First-principles data

Compound	Case	Method	Remark	Activation barrier (from the adsorbed state) [eV]	Transition-state energy (relative to the separated reactants) [eV]	Reaction energy (from the separated reactants to the adsorbed products) [eV]	Reaction energy (from the separated reactants to the separated products) [eV]	Desorption energy of the gaseous product [eV]
a-HfO2 (6.7 OH/nm²) after dissociative adsorption of WCl5 into WCl4* and Cl*	reaction WCl4* + H2 → WHCl3* + HCl, surface cell area 1.19 nm²	r²SCAN+rVV10	not checked against measurements; one patch of a glass that a learned potential made	1.21	1.15	0.93	1.41	0.48